Formula & Space group & Case & Functional & Maximum local spin moment [Bohr magnetons] \\
\hline
strontium iron aluminum oxide Sr$_{2}$FeAlO$_{6}$ & P4/mmm, no. 123 & Al-site Ge (Ge$_\text{Al}$), 1 in 4 & r²SCAN & 2.901 \\